With r2SCAN meta-GGA, we obtain for orthorhombic Mo₅Nb₆Ru (Immm) (remark: metallic, and in good metals electrons carry most of the heat) a Pugh's ratio B/G of 2.45, a longitudinal sound velocity of 6.10 km s⁻¹, a transverse sound velocity of 3.14 km s⁻¹, a mean acoustic wave velocity of 3.51 km s⁻¹, a θ_Debye of 410 K and a minimum lattice contribution to the thermal conductivity of 1.1 W m-1 K-1.
With r2SCAN meta-GGA, we obtain for monoclinic Au₄CuHf (C2/m) an Au–Au nearest-neighbor distance of 2.82 Å, a NN Hf–Au separation of 2.82 Å and a NN Cu–Au separation of 2.83 Å.
Calculations on FeCo (C2/m) with r2SCAN meta-GGA yield a number of electrons in occupied 3d states per Fe atom of 6.7, an occupied Fe 3d band centre relative to E_F of -3.07 eV, a number of electrons in occupied 3d states per Co atom of 7.7 and an occupied Co 3d band centre relative to E_F of -3.03 eV.
Calculations on hexagonal EuGaSn (P6₃/mmc) with r2SCAN meta-GGA yield a Bader volume averaged over Eu sites of 22.0 Å³, a Bader volume averaged over Ga sites of 22.9 Å³ and a Bader volume averaged over Sn sites of 35.5 Å³.